DFT results

We ran HSE06 hybrid DFT on V_O–N complex near the a-SiO2/a-InGaZnO4 interface, model 2 (0.5 Å into the a-SiO2 from interface 2) (remark: one site in one model; this method missed its lab check) and found that its isotropic N-14 hyperfine coupling of the atom with the most spin (charge state +2) is 33.3 MHz.
We ran HSE06 hybrid DFT on substitutional N on an O site with added F near the amorphous Al2O3/amorphous InGaZnO4 interface (0.2 Å into the a-InGaZnO4 from interface 1) (remark: one site in one model; this method missed its lab check) and found that its isotropic N-14 hyperfine coupling of the atom with the most spin (charge state -1) is 28.8 MHz.